DFT results

At the DFT-PBEsol level, Rb4AuI2Cl (P2/m) (on the lattice of Cs4AuI2Cl) shows a calculated band gap of 3.32 eV.
At the HISS level, CsKH$_2$S$_2$ (#6) (biaxial ε$_∥$ = +1%, (100) plane) shows a calculated band gap of 4.57 eV.
According to vdW-DF2, PdCuGa2 (Fm-3m) has a calculated band gap of 0.00 eV.
According to hybrid DFT (HSE06), WMoPtNi (#47) has a calculated band gap of 0.00 eV.
According to hybrid DFT (HSE06), CoNi$_5$ (#65) has a calculated band gap of 0.00 eV.
At the HISS level, rhombohedral ordered SnS0.5Se0.5Te (R3m, #160) shows a calculated band gap of 0.00 eV.
According to DFT (r2SCAN), calcium zirconate (#167) (remark: doubtful: two programs disagree under PBEsol) has a calculated band gap of 4.44 eV.
At the hybrid DFT (HSE06) level, CaCdSe$_2$ (#166) (constrained to the CaMgSe$_2$ lattice) shows a calculated band gap of 2.80 eV.
According to hybrid DFT (HSE06), LaScF$_6$ (#225) has a calculated band gap of 9.31 eV.
According to hybrid DFT (HSE06), ordered GaP$_{0.75}$As$_{0.25}$ (#166) has a calculated band gap of 0.00 eV. In experiments on GaP0.75As0.25 (alloy, F-43m), the band gap is 2.12 eV (300 K, indirect, single-crystal epitaxial film, optical measurement).
According to hybrid DFT (HSE06), K2NaOI (P4/mmm) has a calculated band gap of 2.51 eV.
At the hybrid DFT (HSE06) level, MoWAu8 (Cmmm) shows a calculated band gap of 0.00 eV.
At the DFT (LDA) level, Al2AsSb (I-42d) shows a calculated band gap of 1.20 eV.
At the TPSSh level, Pd$_3$PtAg$_2$S$_6$ (#164) shows a calculated band gap of 1.08 eV.
According to MS-PBEl, Ta2NbIr (P42/mmc) has a calculated band gap of 0.00 eV.
At the MS-B86bl level, ScInAlN$_3$ (#156) (pressure: 4 GPa) shows a calculated band gap of 1.97 eV.